Simulation summary

[r²SCAN+rVV10] Bi1 Sc1 Se3 (P2₁/m, monoclinic): volume = 26.8 Å^3/atom
[DFT-HSE06] Cr1 Lu2 N9 Sc6 (R3̄, rhombohedral): maximum on-site magnetic moment = 2.60 μB, μ_0M = 0.00 T
[r²SCAN+rVV10] In2 Si1 Te5 (P3̄m1, trigonal): calculated E_gap = 0.00 eV
[r²SCAN+U] Nb2 O3 Ti1 (P4/mmm, tetragonal): modulus of rigidity = 146 GPa, Young modulus = 367 GPa
[DFT-r2SCAN] Ba3 Ge2 Pb4 (P3̄m1, trigonal): density = 7.33 g/cm3, cohesive energy = 3.39 eV/atom, N(E_F) = 0.03 per eV per atom
[DFT-HSE06] YSbO3 (Pnma): calculated direct gap E_g^dir = 3.85 eV, calculated SOC-corrected band gap = 3.45 eV
[DFT-r2SCAN] MgAlGeN3 (P21): formation energy = -1.02 eV/atom
[r²SCAN+U+rVV10] O6 Sn2 V1 (Amm2, orthorhombic): density = 6.24 g/cm3, formation energy with respect to competing phases = 37 meV atom⁻¹
[r²SCAN+U] Ni2 O5 Rh2 (P321, trigonal): magnetic moment per atom = 0.00 Bohr magnetons per atom
[derived from the RPA on formation and cohesion (on r²SCAN's orbitals)] LaY2H6 (P4/mmm): formation energy per hydrogen atom in the random phase approximation = -1.08 eV
[DFT-r2SCAN] Ba2 O6 Sc2 Sr1 (I4/mmm, tetragonal): modulus of rigidity = 53 GPa, Young modulus = 136 GPa
[DFT-r2SCAN] O4 Pt1 Tc1 (101) surface (I4₁md, tetragonal): surface energy γ = 1.37 J/m^2
[DFT-HSE06] Hf2 K1 O12 V3 (R3̄c, rhombohedral): calculated direct gap E_g^dir = 4.67 eV
[r²SCAN+U] Al1 Fe1 O6 Sc2 (P31m, trigonal): magnetisation with non-collinear order allowed = 0.00 T, net magnetisation per magnetic atom with non-collinear spins allowed = 0.00 μB
[DFT-r2SCAN] Hf2TaC2N (P-3m1): calculated E_gap = 0.00 eV
[r²SCAN+rVV10] Cs3SbTe4 (I-43m), (411) surface (remark: may be polar): surface energy γ = 0.28 J/m^2
[DFT-r2SCAN] As4 Cr1 Nb2 V1 (P2/m, monoclinic): formation energy = -0.60 eV/atom
[DFT-r2SCAN] NbFe2C2 (P-3m1): volume = 10.1 Å^3/atom
[r²SCAN+rVV10] MnBi (P4/nmm), (001) surface: surface energy γ = 0.26 J/m^2
[DFT-r2SCAN] Cu2 O4 Ti1 (P2, monoclinic): density = 5.37 g/cm3, formation energy with respect to competing phases = 36 meV atom⁻¹, cohesive energy = 5.24 eV/atom
[r²SCAN+rVV10] Bi1 Cu4 O4 (I4/mmm, tetragonal): volume = 11.9 Å^3/atom
[r²SCAN+U] Mg1 Mn2 Mo1 O6 (R3̄, rhombohedral): volume = 11.0 Å^3/atom
[DFT-r2SCAN] cupric fluoride (I4₁/amd, tetragonal): magnetic moment per atom = 0.00 Bohr magnetons per atom
[DFT-HSE06] Cu1 Li3 S3 Sr1 (R3m, rhombohedral): calculated E_gap = 3.02 eV
[DFT-r2SCAN] Cr1 S4 Sc2 (I4₁/amd, tetragonal): volume = 20.6 Å^3/atom
[DFT-r2SCAN] Mo2 Si2 V1 (P4/mbm, tetragonal): magnetic moment per atom = 0.00 Bohr magnetons per atom
[DFT-r2SCAN] Ge3 Mo1 N3 (P1̄, triclinic): formation energy = -0.19 eV/atom
[r²SCAN+rVV10] lithium tetrafluoroberyllate (Pnma, orthorhombic): formation energy = -3.36 eV/atom; vs experimental value: Li2BeF4 (R-3): formation enthalpy -544.18 kcal/mol (298 K)
[DFT-r2SCAN] Al3B (Cmcm): formation energy = 0.13 eV/atom
[r²SCAN+rVV10] Cl2 O10 S1 Te3 Y10 (R3m, rhombohedral): density = 5.32 g/cm3, formation energy with respect to competing phases = 58 meV atom⁻¹, cohesive energy = 6.62 eV/atom
[DFT-r2SCAN] C1 Cu1 (Immm, orthorhombic), ISPIN = 1: density = 4.48 g/cm3, cohesive energy = 4.96 eV/atom, N(E_F) = 0.008 per eV per atom; vs experimental value: C1 Cu1 (face-centered tetragonal, CaC2-like): density 4.62 g/cm³ (pycnometry)
[DFT-r2SCAN] Ca1 O2 Si1 (P2₁, monoclinic): volume = 14.8 Å^3/atom